Calculated properties

Calculations on the gas-phase ligand swap Hf(N(CH$_3$)$_2$)4 + SiH$_2$Cl$_2$ → Hf(N(CH$_3$)$_2$)3Cl + SiH$_2$ClN(CH$_3$)$_2$ with ωB97X-D3(BJ) yield a length of the new hafnium–chlorine bond in the first reaction product of 2.41 angstrom, a MBO of the newly formed Hf–Cl bond in product 1 of 1.01, a Hirshfeld partial charge on the Hf atom of the first product of 0.65 e, a new Si–N bond length in the second product of 1.70 angstrom, a BO_Mayer(Si–N) of the new bond in product 2 of 1.21 and a partial atomic charge of silicon in the second product (Hirshfeld method) of 0.36 e.